ordered Hf<sub>0.5</sub>Ti<sub>0.5</sub>Ni [P2<sub>1</sub>/m] | r²SCAN | reflectivity for light of wavelength 450 nm: 51 % | reflectivity for light of wavelength 550 nm: 53 % | reflectivity for light of wavelength 633 nm: 55 % | reflectivity for light of wavelength 650 nm: 56 %
GaGe<sub>3</sub>La<sub>2</sub> [Pmm2] | r²SCAN | abs. cross section per particle volume (small sphere in water, 400–700 nm): 19 μm²/μm³ | abs. cross section per particle volume (small sphere in water, 700–1350 nm): 4.4 μm²/μm³
V4AuC3 [P63/mmc] | r²SCAN | absorptive part of the interband relative permittivity at 0.5 eV: 59 | absorptive part of the interband relative permittivity at 0.75 eV: 47 | absorptive part of the interband relative permittivity at 1 eV: 51 | absorptive part of the interband relative permittivity at 1.25 eV: 59 | absorptive part of the interband relative permittivity at 1.5 eV: 55 | absorptive part of the interband relative permittivity at 2 eV: 20
F<sub>11</sub>ZnZr<sub>2</sub> [C2/c] | r²SCAN | effective electron mass at 2° to the a direction: 30 m0
CaMgIn2Cl6 [R-3] | r2SCAN+rVV10 | main component V<sub>zz</sub> of the EFG tensor at Cl: 4.46 ×10²¹ V/m² | EFG asymmetry parameter η at the Cl site: 0.10 | magnitude of e²qQ/h at the Cl site: 8.82 MHz | highest zero-field quadrupole resonance frequency of the Cl nuclei: 4.42 MHz
AuCsKP [P2<sub>1</sub>/m] | r2SCAN+rVV10 | energy offset between the first and second valence bands: 0.71 eV
potassium hexafluororuthenate(V) [R-3m] | r2SCAN shifted to the HSE06 gap | real part of the refractive index at 589 nm with the electric field perpendicular to c: 1.67 | refractive index n<sub>c</sub> at 589 nm: 1.69
CuPSiZr [P4/nmm] | r²SCAN | DOS at the Fermi level: 0.14 per eV per atom